{"formula": "Ge(100)-(2×1), with one H on each dimer atom", "case": "surface Ge atom (bonded to 3 Ge, and to Si of the adsorbate; level with the adsorbate-free surface's top heavy atom) beside the adsorbed product of the step Ge-H* + Si2Cl6 → Ge-Si(SiCl3)Cl2* + HCl (SiCl3 = trichlorosilyl), coverage 0.78 per nm²", "xc": "HSE06 ΔSCF on r²SCAN+rVV10 geometries", "remark": "its lab check passed, but had no case like this; a 3p hole stands in for the 3d one; the product may have lower forms", "Ge 3d5/2 binding energy (referenced to the vacuum level of the adsorbate-free surface, calibrated to one measured line) [eV]": 33.82, "XPS chemical shift of Ge 3d5/2 from the substrate component [eV]": 0.11}
{"formula": "Si0.5Ge0.5(100)-(2×1):Cl with one Cl per dimer atom", "case": "surface Ge atom (bonded to 3 Ge, and to O of the adsorbate; 3.3 Å below the adsorbate-free surface's top heavy atom) beside reacted O3 (split into 2 × O (on Si) and O (on Ge and Si)), adsorbate coverage of 0.82 per nm²", "xc": "PBEsol ΔSCF on r²SCAN+rVV10 geometries", "remark": "one random arrangement of the alloy; a 3p hole stands in for the 3d one; other products may be lower", "Ge 3d5/2 binding energy (referenced to the vacuum level of the adsorbate-free surface, calibrated to one measured line) [eV]": 35.44, "XPS chemical shift of Ge 3d5/2 from the substrate component [eV]": 0.48}